Calculated properties

Task: estimate the r2SCAN result for Ta9Sn2Pb [C2/m] (remark: doubtful).
Answer: Ta$_{3}$Sn–Ta$_{3}$Pb mixing energy (P4/mmm endmembers as reference) 0.223 meV atom⁻¹